Calculated properties

1. Ni3Ta2S8 in No. 12: DFT (PBE) formation energy -0.74 eV/atom
2. TaVNi2B6 in No. 38: r2SCAN meta-GGA volume 8.8 Å³/atom